DFT results

vdW-DF-cx run on wurtz-stannite Cu2CdSiS4, Zr-for-Cu substitution (Zr_Cu), 25% Zr substitution (remark: doubtful) finished: net spin moment of the cell = 0.332 μB, largest spin moment on one atom = 0.183 μB
r²SCAN run on RhAgF6 (space group R-3), Au-for-Ag substitution (Au_Ag), 1 out of 4 finished: lattice constant a = 5.037 Å, lattice constant c = 14.49 Å, mean distance from the doped site to its 6 nearest neighbours = 2.176 Å, change in volume per atom = -0.373 %
PBEsol run on Zr3CuAl3Ge2 (space group P-62m), neutral antisite Al on the Ge sublattice (Al_Ge), 27-atom supercell finished: density of states within about 0.4 eV of the Fermi level = 0.405 states/eV per atom
PBEsol run on MnNi (space group Pmma) finished: lattice constant a = 3.944 Å, lattice constant b = 2.401 Å, lattice constant c = 4.334 Å, density = 9.192 g/cm³, mean distance to the nearest neighbour = 2.377 Å, mean distance from Ni to its 12 nearest neighbours = 2.443 Å
PBEsol run on MgCd2Se3 (space group Cm), As-for-Se substitution (As_Se) (site 2 of 6), 1 out of 12 (remark: doubtful: it relaxed to a cell whose proportions differ from the given one's by over 8%) finished: substitution energy = 2.16 eV
LDA run on K3NaMo2O8 (space group P-3m1), N-for-O substitution (N_O) (3-fold site), 1 out of 24 (remark: doubtful: it includes the strain energy of another functional's geometry) finished: substitution energy = 5.18 eV
HSE06 run on Ni3B (space group Cmcm), Co-for-Ni substitution (Co_Ni) (14-fold site), 1 out of 18 finished: density of states within about 0.4 eV of the Fermi level = 0.381 states/eV per atom, spin polarisation near the Fermi level = -4.78 %, net spin moment of the cell = 2.505 μB, largest spin moment on one atom = 1.915 μB
r²SCAN+D3(BJ) run on ZrI2Cl (space group Amm2), Br-for-I substitution (Br_I) (site 2 of 3), 1 out of 16 finished: substitution energy = -0.52 eV